We ran vdW-DF2 on a hafnium dopant on a scandium site in ScTaCr₄ in F-43m (1 in 4) and found that its DOS within ~0.4 eV of EF is 0.697 states/eV per atom.

When a copper dopant on a silver site (5-fold site) in Ag₆SiSO₈ in I4₁/amd (1 in 12) is calculated with MACE-MPA-0 (machine-learned potential), the substitution energy E_sub is -0.2 eV.

We ran DFT-r2SCAN on the (001) surface of GdScO3 in P21/m (12.0 Å film) and found that its net spin moment is 1.4 μB/atom.

We ran HSE03 on B₅P₂AsBi₂ in P1 and found that its isotropic aggregate VS is 4.146 km s⁻¹ and its θD from elastic constants is 550.8 K.

We ran DFT-HSE06 on Ca₇Mg₂SN₅ in P1 (close pair) (remark: doubtful: the reference from which the result counts may be unsound) and found that its pairwise interaction energy ΔE_int (positive = repulsive) is 0.514 eV.

When the (010) face of PtNi₂Cu₃ in Cm (5.2 Å film) is calculated with DFT-HSE06 (remark: doubtful), the WF is 4.3 eV.

When KRbSn2S3 in R-3m is calculated with DFT (LDA) (remark: doubtful), the hole effective mass (harmonic mean over directions) is 0.268 m0.

We ran DFT-r2SCAN on a calcium dopant on a strontium site in cubic perovskite strontium metasilicate (1 in 8) and found that its calculated maximum bandgap in the neighbourhood of the Fermi energy is 3.902 eV and its calculated HOMO-LUMO gap is 3.902 eV.

When a tantalum dopant on a scandium site in ScVFe₄ in F-43m (1 in 4) is calculated with DFT-r2SCAN (remark: doubtful), the a-axis lattice constant is 6.876 Å, the average of the 16 shortest interatomic distances from the doping site is 2.869 Å and the ΔV_atom/V_atom is -1.487 %.

When PtCoO₂ in R-3m is calculated with r²SCAN+rVV10, the DOS within ~0.4 eV of EF is 0.154 states/eV per atom.

When Bi substituting for Se in wurtzite MgSe in P63mc (1 in 36) is calculated with DFT-HSE06, the substitution energy E_sub is 4.0 eV.

We ran DFT-HSE06 on a neutral missing barium atom in BaSrPdAg in F-43m (32-atom cell) and found that its DOS within ~0.4 eV of EF is 0.397 states/eV per atom.

When the (100) face of ordered Mg₀.₂Cd₀.₄Hg₀.₄S in I-4m2 (8.3 Å film) is calculated with r²SCAN+D4, the calculated direct band gap is 1.701 eV.

When Y₅Ga₄ in C2/m is calculated with DFT-r2SCAN, the E_f is -0.7 eV atom⁻¹.

When the (010) face of silver aluminium sulfide in Pna2₁ (15.7 Å film) is calculated with DFT-r2SCAN, the γ_surf is 0.5 J/m^2.

We ran N12 on a neutral yttrium interstitial in Y₈Ni in P-62m (27-atom cell) and found that its DOS within ~0.4 eV of EF is 1.282 states/eV per atom.

We ran HSE12s on the (11-20) surface of RbLiTeCl6 in P312 (6.6 Å film) and found that its EA is 4.7 eV.

We ran HISS on the (101) face of ordered Ba₀.₅Ca₀.₅ in P4/nmm (8.3 Å film) and found that its calculated band gap is 0.0 eV.

When Sc₅AgSeS₇ in R3m is calculated with DFT-PBEsol, the electron band mass is 0.61 m0.

We ran vdW-DF-C09 on a hafnium dopant on a platinum site in fluorite-type PtIn₂ (1 in 8) (remark: doubtful: it includes the strain energy of another functional's geometry) and found that its substitution energy E_sub is 3.1 eV.

We ran r²SCAN+D3(BJ) on ordered W₀.₅Mo₀.₅S₂ in Amm2 and found that its a-axis lattice constant is 3.176 Å, its lattice parameter b is 12.54 Å and its lattice parameter c is 5.482 Å.

When the (110) face of Ti₂TaBi in P4/mmm (4.9 Å film) is calculated with DFT-HSE06, the calculated band gap is 0.0 eV.

We ran r²SCAN+rVV10 on TaGaOBr₃Cl in P1 and found that its hole effective mass (harmonic mean over directions) is 0.742 m0.

We ran DFT-PBEsol on the (110) surface of NbMnCoGa in F-43m (4.2 Å film) and found that its γ_surf is 2.3 J/m^2.